Calculated properties

Crystal, Space group, Method, Remark, E_f [eV/atom]
O5 Pr2 S2 Ti2, "I4/mmm, #139", DFT-PBEsol, -, -2.94
Cd1 Hg4 S2 Se3, "R3m, #160", PET-OMAD-S (machine-learned potential), -, -0.27
Be2 Cd1 S2 Se2 Te2 Zn3, "P1, #1", DFT-PBEsol, -, -0.59
Ge2Si3, Cm, DFT (LDA), doubtful: it includes the strain energy of another functional's geometry, 0.01
Al1 B1 P2, "Pmn21, #31", AM05, -, -0.25
Au2 Ga1 O6 Sc1, "P2/m, #10", vdW-DF-C09, doubtful: it includes the strain energy of another functional's geometry, -1.49
Cd1 Ga1 In1 Te4, "I-4, #82", DFT (LDA), doubtful: it includes the strain energy of another functional's geometry, -0.32
In1 S1 Sb1 Te2, "C2/m, #12", rVV10, -, -0.30
Pd1 Se1 Te1, "P21/m, #11", SCAN, -, -0.36
In1 Ti8, "I4/mmm, #139", DFT-HSE06, -, -0.05
WPt2Cu, Pmmm, r2SCAN+D3(BJ)-ATM, -, -0.19
NaPtPS2O2, Ima2, WC, -, -1.09